First-principles data

Formula  Space group  Case  Method  Remark  Result
titanium silicide (Ti8Si)  I4/mmm  (1 0 0) facet, 12.9 Å slab  DFT-HSE06  doubtful: it includes the strain energy of another functional's geometry  surface energy σ 2.1 J m⁻²
intermetallic Mg4AlSn  P4/mmm  (1 0 1) facet, 3.9 Å slab  MS-B86bl  -  density of electronic states g(E) within roughly 0.2 eV on either side of the Fermi level 0.536 states/eV per atom
Cd4Zn2STe5  Cm  Sb-on-Te substitution (Sb_{Te}) (site 1 of 5), 1-in-15 replacement  PET-OMAD-S+D3(BJ) (machine-learned potential)  -  substitution energy 1.4 eV
intermetallic Ta6Mo3W2Co  Immm  -  HSE12  -  density of electronic states g(E) within roughly 0.4 eV on either side of the Fermi level 0.445 states/eV per atom; excess enthalpy over a mechanical mixture of Immm Ta6Mo5Co and Immm Ta6W5Co 9.093 meV atom⁻¹
stannite CCdTS  -  Mn-on-Cu substitution (Mn_{Cu}), 1-in-8 replacement  PET-OMat-S (machine-learned potential)  -  substitution energy -0.1 eV
scandium indium sulfide (ScIn3S6)  R3  -  B1WC  -  calculated maximum gap around the Fermi energy 2.337 eV; calculated E_LUMO − E_HOMO 2.337 eV
strontium lanthanum cobalt hydride (SrLaCoH6)  F-43m  -  PET-OMat-S (machine-learned potential)  -  isotropic shear modulus μ (Hill approximation) 32.31 GPa; Hill Young's modulus E_H 82.55 GPa; C11 116.4 GPa; C12 34.48 GPa; C44 27.56 GPa; ν (Hill average) 0.277
Hf5MoRu4  P4/mmm  (101) surface, 6.3 Å film  vdW-DF-C09  -  work function 3.4 eV
intermetallic VCr8  I4/mmm  (1 1 0) facet, 12.0 Å slab  DFT-r2SCAN  -  work function 4.9 eV
Ti3Ga2  C2/m  -  DFT-PBEsol  -  density of electronic states g(E) within roughly 0.4 eV on either side of the Fermi level 0.909 states/eV per atom; spin polarization P close to the Fermi level -2.23 %; maximum spin magnetic moment on a single atom 0.334 μ_B
Ag2Al  P21/m  (010) surface, 8.9 Å film  DFT-HSE06  -  calculated energy gap 0.0 eV
Al2SiS  I-42d  -  MS2  -  formation energy from the elements -0.5 eV per atom
intermetallic MnCoPt2Ni2  P2/m  (1 1 0) facet, 13.7 Å slab  r2SCAN+rVV10  doubtful: it includes the strain energy of another functional's geometry  surface energy σ 2.4 J m⁻²
intermetallic BaSrHgSn  F-43m  -  r2SCANh  -  calculated maximum gap around the Fermi energy 0.586 eV; calculated E_LUMO − E_HOMO 0.586 eV
francium osmium fluoride (FrOsF6)  R-3  neutral F self-interstitial (F_{i}), 24-atom supercell, elemental reference states  DFT-HSE06  doubtful: it includes the strain energy of another functional's geometry  defect formation energy 1.3 eV
SrCa2N2  P-3m1  -  PET-OMat-S (machine-learned potential)  -  frequency of the lowest Γ-point optical mode (negative values denote imaginary frequencies) 83.17 cm⁻¹